DFT results

r2SCAN+D3(BJ)-ATM gives a 2D sheet of CdI₂ (R3̄m, rhombohedral) (3-layer stack) an electron effective mass m* of 0.49 m_e.

DFT (PBEsol) gives K₂NaLiTe₂ (P4̄m2, tetragonal) an electron effective mass m* of 0.22 m_e.

DFT (PBEsol) predicts that Ba4LiAg3Hf2S10 (P1) has an electron effective mass m* of 0.53 m_e.

DFT (r2SCAN) predicts that Cs₂SCl₄Br₂ (I4/mmm, tetragonal) has an electron effective mass m* of 0.60 m_e.

vdW-DF-C09 gives ZnCdGe₂N₄ (Pc, monoclinic) an electron effective mass m* of 0.16 m_e.

DFT (PBEsol) gives MgPdO₃ (R3̄, rhombohedral) an electron effective mass m* of 1.99 m_e.

vdW-DF2 predicts that a 2D sheet of CaPb₂O₂Cl₂ (C2/m, monoclinic) (1 layer thick) has an electron effective mass m* of 0.47 m_e.

vdW-DF-cx predicts that Rb₂Li₄Br₅Cl (C2, monoclinic) has an electron effective mass m* of 0.36 m_e.

DFT (PBEsol) predicts that Ca3Ga2P4 (C2/c) has an electron effective mass m* of 0.38 m_e.

optB88-vdW gives RbSnInCl₆ (P312, trigonal) an electron effective mass m* of 1.35 m_e.

vdW-DF2 predicts that In3Bi2SbS6 (Cm) has an electron effective mass m* of 0.38 m_e.

optB88-vdW predicts that a 2D sheet of Hf₃PtS₈ (P2/m, monoclinic) (2-layer stack) has an electron effective mass m* of 0.56 m_e.